DFT results

thiospinel tricobalt tetrasulfide, +2.25% biaxial strain in the (001) plane, other dimensions held | PBEsol | mean nearest-neighbour (NN) spacing 2.163 angstrom | shortest Co–neighbor distance in the first coordination shell 2.129 angstrom | d_max from Co to its first coordination shell 2.259 angstrom
Co3N4 (Fd-3m), on the lattice of Co3O4 | PBE (remark: doubtful) | mean nearest-neighbour (NN) spacing 1.881 angstrom | mean N-site bond distance (CN = 4) 1.940 angstrom
CdSeO3 (Pnma), +2.25% shear strain between [010] and [100] | PBEsol | mean nearest-neighbour (NN) spacing 1.843 angstrom | shortest Se–neighbor distance in the first coordination shell 1.728 angstrom | d_max from Se to its first coordination shell 1.743 angstrom
Cr4ZnSnC2 (P-6m2), on the lattice of Cr4ZnGeC2 | PBEsol | mean nearest-neighbour (NN) spacing 2.103 angstrom | mean Sn-site bond distance (CN = 12) 2.776 angstrom